Computed values

Crystal; Symmetry; System; Functional; Result
(100)-oriented SrMnGe surface; P4/nmm, #129; film 9.9 angstroms in thickness; DFT (PBEsol); electron work function 3.03 eV
Pd2AgCuIn; R3m, #160; -; r2SCAN+D3(BJ); N(E) within ~0.4 eV of EF 0.456 states/eV per atom